Computed values

Calculations on Rb3S8TiY3 (R-3m, #166) with r2SCAN+rVV10 yield an effective mass of electrons of 1.90 m0. Calculations on LaPdIrO6 (P-31c) with r2SCAN meta-GGA yield an effective mass of electrons of 18.00 m0. With r2SCAN+rVV10, we obtain for Br4Cl2Rb2Ru (C2/m, #12) an effective mass of electrons of 15.00 m0. Calculations on KCa2YBr8 (P2/m) with r2SCAN+rVV10 yield an effective mass of electrons of 4.70 m0. Calculations on Ba3Cu2Mg2Sb4 (P-3m1, #164) with r2SCAN+rVV10 yield an effective mass of electrons of 0.76 m0. Calculations on Np2O5Se2Zr2 (I4/mmm, #139) with r2SCAN meta-GGA yield an effective mass of electrons of 0.87 m0. With r2SCAN meta-GGA, we obtain for Ba2Cu2F12Ga (P-1, #2) an effective mass of electrons of 30.00 m0. With r2SCAN+U, we obtain for CrMn3O16P4 (Pm, #6) an effective mass of electrons of 2.50 m0.